Calculated properties

[GW (G0W0 from r²SCAN)] MgHg2Se3 (space group Cmc21): calculated Eg = 1.1 eV
[HSE06 hybrid DFT] Hg2Zn3S2Te3 (space group Imm2), +2% uniaxial deformation along [100]: calculated Eg = 0.8 eV